First-principles data

crystal	symmetry	theory	lightness (L*)	a* coordinate in CIELAB color space	CIELAB b* (+ yellow, − blue)	metric chroma C*ab
tetragonal CoZn4	I4/mmm	r²SCAN	82	1	-2	2
tetragonal Rh12Si5	I4/m	r²SCAN	81	0.00	6	6
tetragonal ordered Hf0.5Ti1.5Zn	P4mm	r²SCAN	81	-4	6	7
Nb2CoAu	P4/mmm	r²SCAN	80	2	1	2